Q: What does r²SCAN give for an O atom (bonded to 1 In and 2 Ga; 2.30 Å from the defect) at an O vacancy holding two H (charge 0; as two H on metals; the missing O was bonded to 3 In and 1 Ga; nearest metals Ga at 1.7 Å, In at 2.1 Å, In at 2.3 Å, In at 2.6 Å and Zn at 3.4 Å) in InGaZnO4 (amorphous) (remark: not checked against measurements; a learned potential made the glass; with the core hole its sign may differ)?
A: The initial-state O 1s core-level binding energy shift relative to the O average in the defect-free film is 0.58 eV and the initial-state contribution to the O 1s binding energy shift, referenced to the same atom with no defect present is 0.15 eV.

Task: estimate the r²SCAN result for an O atom (bonded to 3 In and 1 Zn; to 3 In without the defect; 3.74 Å from the defect) at an O vacancy holding two H (charge 0; as two H on metals; the missing O was bonded to 1 In, 1 Ga and 2 Zn; nearest metals In at 1.9 Å, Ga at 2.0 Å, Zn at 2.1 Å, Zn at 2.2 Å and Zn at 3.6 Å) in amorphous indium gallium zinc oxide with an atomic ratio of In:Ga:Zn = 2:1:1 (remark: not checked against measurements; a learned potential made the glass; with the core hole its sign may differ).
Answer: initial-state O 1s core-level binding energy shift relative to the O average in the defect-free film -0.26 eV and initial-state contribution to the O 1s binding energy shift, referenced to the same atom with no defect present 0.07 eV

Task: estimate the r²SCAN result for an O atom (bonded to 1 Ga and 2 Zn; to 1 In, 1 Ga and 1 Zn without the defect; 3.59 Å from the defect) at interstitial H (charge -1; as a hydroxyl; nearest metals In at 2.6 Å, Zn at 2.6 Å, In at 2.7 Å, Zn at 2.7 Å and In at 2.8 Å) in amorphous indium gallium zinc oxide with an atomic ratio of In:Ga:Zn = 5:1:6 (remark: not checked against measurements; a learned potential made the glass; the structure isn't a minimum in HSE06; it may ionize in a larger cell; metals trap two of the electrons, and in HSE06 such forms are almost never as stable as charge +1; without the cell's charged background, about 0.2 eV higher per unit of positive charge; with the core hole its sign may differ).
Answer: initial-state O 1s core-level binding energy shift relative to the O average in the defect-free film -0.19 eV and initial-state contribution to the O 1s binding energy shift, referenced to the same atom with no defect present -0.04 eV

Q: What does r²SCAN give for an O atom (bonded to 1 Ga and 3 Zn; 3.98 Å from the defect) at an O vacancy holding one H (charge +1; as H on metal; the missing O was bonded to 1 Ga and 3 Zn; nearest metals Zn at 1.7 Å, Zn at 1.8 Å, Zn at 2.6 Å, Ga at 3.2 Å and Ga at 3.2 Å) in a-Ga-Zn-O (cation ratio Ga:Zn = 1:1) (remark: not checked against measurements; a learned potential made the glass; includes a lasting rearrangement of the glass; without the cell's charged background, about 0.2 eV higher per unit of positive charge; with the core hole its sign may differ)?
A: The initial-state O 1s core-level binding energy shift relative to the O average in the defect-free film is -0.28 eV and the initial-state contribution to the O 1s binding energy shift, referenced to the same atom with no defect present is 0.22 eV.

Q: What does r²SCAN give for an O atom (bonded to 3 Ga; 3.10 Å from the defect) at an O vacancy holding two H (charge 0; as two H on metals; the missing O was bonded to 3 Ga; nearest metals Ga at 1.6 Å, Ga at 2.0 Å, Ga at 2.1 Å, Ga at 3.5 Å and Ga at 3.5 Å) in a-Ga-Zn-O (cation ratio Ga:Zn = 5:1) (remark: not checked against measurements; a learned potential made the glass; with the core hole its sign may differ)?
A: The initial-state O 1s core-level binding energy shift relative to the O average in the defect-free film is -0.13 eV and the initial-state contribution to the O 1s binding energy shift, referenced to the same atom with no defect present is -0.34 eV.

Task: estimate the r²SCAN result for an O atom (bonded to 1 Ga and 3 Zn; 2.91 Å from the defect) at interstitial H (charge +1; as a hydroxyl; nearest metals Zn at 2.5 Å, Zn at 2.5 Å, Zn at 2.7 Å, Zn at 2.9 Å and Zn at 3.2 Å) in a-Ga-Zn-O (cation ratio Ga:Zn = 1:2) (remark: not checked against measurements; a learned potential made the glass; includes a lasting rearrangement of the glass; without the cell's charged background, about 0.2 eV higher per unit of positive charge; with the core hole its sign may differ).
Answer: initial-state O 1s core-level binding energy shift relative to the O average in the defect-free film 0.15 eV and initial-state contribution to the O 1s binding energy shift, referenced to the same atom with no defect present -0.03 eV

Q: What does r²SCAN give for an O atom (bonded to 1 In, 1 Ga and 1 Zn; 2.92 Å from the defect) at an O vacancy holding one H (charge +1; as H on metal; the missing O was bonded to 3 In and 1 Zn; nearest metals Zn at 1.8 Å, In at 2.2 Å, In at 2.4 Å, In at 2.6 Å and In at 3.2 Å) in amorphous In-Ga-Zn oxide (In:Ga:Zn = 2:1:2) (remark: not checked against measurements; a learned potential made the glass; without the cell's charged background, about 0.2 eV higher per unit of positive charge; with the core hole its sign may differ)?
A: The initial-state O 1s core-level binding energy shift relative to the O average in the defect-free film is 0.01 eV and the initial-state contribution to the O 1s binding energy shift, referenced to the same atom with no defect present is 0.07 eV.

Task: estimate the r²SCAN result for an O atom (bonded to 3 In and 1 Zn; 2.80 Å from the defect) at interstitial H (charge +1; as a hydroxyl; nearest metals In at 2.5 Å, In at 2.6 Å, In at 2.7 Å, In at 2.7 Å and In at 3.0 Å) in amorphous In-Ga-Zn oxide (In:Ga:Zn = 5:1:3) (remark: not checked against measurements; a learned potential made the glass; without the cell's charged background, about 0.2 eV higher per unit of positive charge; with the core hole its sign may differ).
Answer: initial-state O 1s core-level binding energy shift relative to the O average in the defect-free film -0.41 eV and initial-state contribution to the O 1s binding energy shift, referenced to the same atom with no defect present -0.01 eV

Task: estimate the r²SCAN result for an O atom (bonded to 3 Zn; to 4 Zn without the defect; 1.45 Å from the defect) at interstitial H (charge +1; as a hydroxyl; nearest metals Zn at 2.4 Å, In at 2.5 Å, Zn at 2.6 Å, In at 2.7 Å and Zn at 2.7 Å) in amorphous In-Zn oxide (In:Zn = 1:1) (remark: not checked against measurements; a learned potential made the glass; includes a lasting rearrangement of the glass; without the cell's charged background, about 0.2 eV higher per unit of positive charge; with the core hole its sign may differ).
Answer: initial-state O 1s core-level binding energy shift relative to the O average in the defect-free film -0.43 eV and initial-state contribution to the O 1s binding energy shift, referenced to the same atom with no defect present -0.18 eV

Task: estimate the r²SCAN result for an O atom (bonded to 1 Ga and 3 Zn; 3.20 Å from the defect) at an O vacancy holding two H (charge +2; as one H on metal and a hydroxyl; the missing O was bonded to 2 Ga and 1 Zn; nearest metals Ga at 1.8 Å, Zn at 1.9 Å, Ga at 2.0 Å, Ga at 3.2 Å and Ga at 3.4 Å) in amorphous indium gallium zinc oxide with an atomic ratio of In:Ga:Zn = 1:1:4 (remark: not checked against measurements; a learned potential made the glass; without the cell's charged background, about 0.2 eV higher per unit of positive charge; with the core hole its sign may differ).
Answer: initial-state O 1s core-level binding energy shift relative to the O average in the defect-free film 0.49 eV and initial-state contribution to the O 1s binding energy shift, referenced to the same atom with no defect present 0.22 eV

Q: What does r²SCAN give for an O atom (neighbours Ga at 1.80 Å (which has 4 O), Zn at 1.96 Å (4 O), Zn at 1.96 Å (4 O)) in amorphous indium gallium zinc oxide with an atomic ratio of In:Ga:Zn = 1:1:2 (pristine structure from quench run 2) (remark: not checked against measurements; a learned potential made the glass)?
A: The initial-state O 1s core-level binding energy shift relative to the O average in the defect-free film is -0.12 eV.

Q: What does r²SCAN give for an O atom (bonded to 2 In and 1 Ga; 3.56 Å from the defect) at interstitial H (charge -1; as H on metal; nearest metals In at 1.7 Å, In at 3.1 Å, In at 3.2 Å, Ga at 3.4 Å and Ga at 3.5 Å) in amorphous indium gallium zinc oxide with an atomic ratio of In:Ga:Zn = 2:2:1 (remark: not checked against measurements; a learned potential made the glass; usually not the lowest form at this charge; includes a lasting rearrangement of the glass; without the cell's charged background, about 0.2 eV higher per unit of positive charge; with the core hole its sign may differ)?
A: The initial-state O 1s core-level binding energy shift relative to the O average in the defect-free film is 0.65 eV and the initial-state contribution to the O 1s binding energy shift, referenced to the same atom with no defect present is 0.06 eV.

Task: estimate the r²SCAN result for an O atom (bonded to 2 In and 2 Zn; to 3 In and 1 Zn without the defect; 2.17 Å from the defect) at an O vacancy holding one H (charge -1; as H on metal; the missing O was bonded to 3 In and 1 Zn; nearest metals In at 1.7 Å, Zn at 2.0 Å, Zn at 2.2 Å, Zn at 2.7 Å and Zn at 3.0 Å) in a-In-Zn-O (cation ratio In:Zn = 1:3) (remark: not checked against measurements; a learned potential made the glass; it may ionize in a larger cell; metals trap two of the electrons, and in HSE06 such forms are almost never as stable as charge +1; without the cell's charged background, about 0.2 eV higher per unit of positive charge; with the core hole its sign may differ).
Answer: initial-state O 1s core-level binding energy shift relative to the O average in the defect-free film 0.11 eV and initial-state contribution to the O 1s binding energy shift, referenced to the same atom with no defect present 0.24 eV

Task: estimate the r²SCAN result for an O atom (bonded to 2 In and 1 Ga; 2.52 Å from the defect) at interstitial H (charge -1; as H on metal; nearest metals In at 1.9 Å, In at 2.0 Å, Ga at 2.8 Å, Ga at 3.0 Å and In at 3.1 Å) in amorphous indium gallium zinc oxide with an atomic ratio of In:Ga:Zn = 10:1:1 (remark: not checked against measurements; a learned potential made the glass; usually not the lowest form at this charge; without the cell's charged background, about 0.2 eV higher per unit of positive charge; with the core hole its sign may differ).
Answer: initial-state O 1s core-level binding energy shift relative to the O average in the defect-free film 0.18 eV and initial-state contribution to the O 1s binding energy shift, referenced to the same atom with no defect present -0.18 eV

Task: estimate the r²SCAN result for an O atom (bonded to 1 In, 1 Ga and 1 Zn; 2.99 Å from the defect) at an O vacancy (charge 0; the missing O was bonded to 2 In, 1 Ga and 1 Zn; nearest metals In at 1.4 Å, Ga at 1.6 Å, In at 2.5 Å, Zn at 2.6 Å and Ga at 3.7 Å) in amorphous indium gallium zinc oxide with an atomic ratio of In:Ga:Zn = 1:3:2 (remark: not checked against measurements; a learned potential made the glass; with the core hole its sign may differ).
Answer: initial-state O 1s core-level binding energy shift relative to the O average in the defect-free film -0.04 eV and initial-state contribution to the O 1s binding energy shift, referenced to the same atom with no defect present 0.02 eV

Q: What does r²SCAN give for an O atom (bonded to 2 Ga and 1 Zn; 2.52 Å from the defect) at interstitial H (charge -1; as H on metal; nearest metals Ga at 1.7 Å, Zn at 1.7 Å, Ga at 2.5 Å, Zn at 2.7 Å and Ga at 3.0 Å) in amorphous indium gallium zinc oxide with an atomic ratio of In:Ga:Zn = 1:2:1 (remark: not checked against measurements; a learned potential made the glass; usually not the lowest form at this charge; includes a lasting rearrangement of the glass; without the cell's charged background, about 0.2 eV higher per unit of positive charge; with the core hole its sign may differ)?
A: The initial-state O 1s core-level binding energy shift relative to the O average in the defect-free film is 0.18 eV and the initial-state contribution to the O 1s binding energy shift, referenced to the same atom with no defect present is 0.11 eV.

Q: What does r²SCAN give for an O atom (bonded to 1 In and 2 Ga; to 2 In and 2 Ga without the defect; 2.37 Å from the defect) at an O vacancy holding one H (charge +1; as H on metal; the missing O was bonded to 2 In and 1 Ga; nearest metals Ga at 1.7 Å, In at 2.1 Å, In at 3.3 Å, In at 3.5 Å and Ga at 3.6 Å) in amorphous indium gallium zinc oxide with an atomic ratio of In:Ga:Zn = 2:3:1 (remark: not checked against measurements; a learned potential made the glass; without the cell's charged background, about 0.2 eV higher per unit of positive charge; with the core hole its sign may differ)?
A: The initial-state O 1s core-level binding energy shift relative to the O average in the defect-free film is -0.29 eV and the initial-state contribution to the O 1s binding energy shift, referenced to the same atom with no defect present is -0.04 eV.